Calculated properties

Task: estimate the r2SCAN ΔSCF on r2SCAN+rVV10 geometries result for a Sn atom (in C6H18N3O3Sn; bonded to 3 N, and to O of the surface) of the adsorbed product of the step O-Sn(NMe2)3* + O3 → O-Sn(NMe2)2(NMeCH2-OOOH)* (earlier: Sn(NMe2)4 binds at O-H and loses NMe2 as HNMe2) on α-cristobalite SiO2(101) with 4.9 single silanols per nm² (coverage 0.61 per nm²) (remark: not checked against measurements; the product may have lower forms).
Answer: core-level Sn 3d5/2 binding-energy shift (relative to Sn bonded to 4 N in gaseous Sn(NMe2)4) 1.33 eV, initial-state part of the Sn 3d5/2 shift (relative to Sn bonded to 4 N in gaseous Sn(NMe2)4) 1.82 eV and final-state (screening) part of the Sn 3d5/2 shift (relative to Sn bonded to 4 N in gaseous Sn(NMe2)4) -0.49 eV